CaIn4Bi2 (space group P21/c) by r2SCAN+rVV10 => electronic density of states N(EF) with SO coupling 0.37 per eV per atom
Rb3AuPo (space group P63/m) by r2SCAN+rVV10 => electronic density of states N(EF) with SO coupling 0.20 per eV per atom
Al2Au8Y (space group #12) by r2SCAN => electronic density of states N(EF) with SO coupling 0.27 per eV per atom
InMnPt2 (space group #139) by r2SCAN => electronic density of states N(EF) with SO coupling 0.31 per eV per atom
Ba2Ni5Sn4 (space group #12) by r2SCAN => electronic density of states N(EF) with SO coupling 0.61 per eV per atom
FeMoSb (space group #216) by r2SCAN => electronic density of states N(EF) with SO coupling 0.75 per eV per atom
NTeU (space group #129) by r2SCAN => electronic density of states N(EF) with SO coupling 0.68 per eV per atom
RuTe2Ti6 (space group #189) by r2SCAN => electronic density of states N(EF) with SO coupling 0.85 per eV per atom
Co5IrSc6 (space group #65) by r2SCAN => electronic density of states N(EF) with SO coupling 0.27 per eV per atom, atomisation energy per atom including spin-orbit effects 4.91 eV atom⁻¹
Cr2Hf4In5 (space group #10) by r2SCAN => electronic density of states N(EF) with SO coupling 0.37 per eV per atom
HfFeGa (space group Amm2) by r2SCAN => electronic density of states N(EF) with SO coupling 0.57 per eV per atom
Cs3Te6ThU2 (space group #12) by r2SCAN+rVV10 => electronic density of states N(EF) with SO coupling 0.33 per eV per atom
Ni6IrZn2 (space group C2/m) by r2SCAN => electronic density of states N(EF) with SO coupling 0.90 per eV per atom, atomisation energy per atom including spin-orbit effects 4.12 eV atom⁻¹
AgIn6Sn2 (space group C2/m) by r2SCAN => electronic density of states N(EF) with SO coupling 0.43 per eV per atom
Hf5MnSb2 (space group #140) by r2SCAN => electronic density of states N(EF) with SO coupling 0.76 per eV per atom
AuGe2LaZn (space group #119) by r2SCAN => electronic density of states N(EF) with SO coupling 0.25 per eV per atom
B6OsTb2 (space group #55) by r2SCAN => electronic density of states N(EF) with SO coupling 0.07 per eV per atom
IrLa4 (space group #141) by r2SCAN => electronic density of states N(EF) with SO coupling 0.94 per eV per atom, atomisation energy per atom including spin-orbit effects 4.79 eV atom⁻¹
HfNbTiZr (space group #99) by r2SCAN => electronic density of states N(EF) with SO coupling 1.25 per eV per atom, atomisation energy per atom including spin-orbit effects 5.57 eV atom⁻¹
MnSe2Tl (space group #166) by r2SCAN => electronic density of states N(EF) with SO coupling 0.33 per eV per atom
HfMg2Rh3 (space group #164) by r2SCAN => electronic density of states N(EF) with SO coupling 0.28 per eV per atom, atomisation energy per atom including spin-orbit effects 5.00 eV atom⁻¹
AuCaPd3 (space group #74) by r2SCAN => electronic density of states N(EF) with SO coupling 0.45 per eV per atom
AuLaNiSn2 (space group #129) by r2SCAN => electronic density of states N(EF) with SO coupling 0.37 per eV per atom
Sr4CaAu5 (space group P4/mmm) by r2SCAN => electronic density of states N(EF) with SO coupling 0.63 per eV per atom